First-principles data

compound, system, functional, remark, result
pristine Ru(0001), "reaction [C2H3O2]* + Hf(NO3)4 → NO3* + [C2H3O2]Hf(NO3)3* at a full inhibitor layer of acetic acid (bound by AcOH → C2H3O2* + ½ H2; 7.6 per nm²), simulation cell cross-section 1.57 nm²", r²SCAN+rVV10, "not checked against measurements; a product has no bond to the surface, and might desorb", energy of the adsorbed products relative to the separated reactants -1.18 eV
CCHCHCHCCHCHC* dissociation into CHCHCHC* and CCHCHC* on N-precovered Rh(111) (4.0 N/nm²), cell cross-section 1.01 nm^2, r²SCAN+rVV10//rev-vdW-DF2, "not checked against measurements; the layer rearranges into a higher form than its reference, and a lower one may exist; the slab's lower magnetic state isn't used", reaction energy with each species adsorbed separately 0.55 eV
surface reaction CH3N(CH2)CH3* → CH3N(CH)CH3* + H* on the Ni-terminated δ-Ni2Si(100) surface (axes b < a < c), -, rev-vdW-DF2, not checked against measurements, reaction energy with each species adsorbed separately 0.47 eV
non-crystalline SiO2, "reaction Si-O + HF → Si-F + H-O of one molecule with one Si-O bond, lowest identified by screening such bonds", r²SCAN on r²SCAN+rVV10 geometries, the same calculation in r2SCAN+rVV10 missed its lab check on reaction energies; a learned potential made the glass, energy of the product minus that of the free molecule plus the empty glass -1.06 eV
reaction iPr-dad* → CH3CH(CH3)NCHCHNC(CH3)CH3* + H* on Ni/Si-terminated NiSi(111), "iPr-dad: 1,4-diisopropyl-1,4-diazabutadiene", r²SCAN+rVV10//rev-vdW-DF2, not checked against measurements; the surface itself rearranges, reaction energy with each species adsorbed separately 0.12 eV
H abstraction from CH3OH* to give CH2OH* and H* on Mo(110) bearing 1.7 PhEt per nm², "1.75 nm² cell, PhEt: ethylbenzene", rev-vdW-DF2, not checked against measurements; the search may have missed a lower arrangement of the layer, reaction energy with each species adsorbed separately -0.64 eV
reaction TiCl* → Ti* + Cl* on Si/Ti-terminated C54-TiSi2(131) (axes a < b < c), -, RPBE//rev-vdW-DF2, this method puts whole depositions too far uphill, reaction energy with each species adsorbed separately 0.62 eV
amorphous HfO2 with 6.7 OH per nm², "reaction O-H* + MoCl5 → O-MoCl4* + HCl at a full inhibitor layer of butylphosphonic acid (bound by BuPO3H2 + OH* → PC4H10O3* + H2O; 3.3 per nm²), 1.19 nm² cell", rev-vdW-DF2//r²SCAN+rVV10, not checked against measurements; one patch of a glass that a learned potential made, energy of the adsorbed products relative to the separated reactants -0.12 eV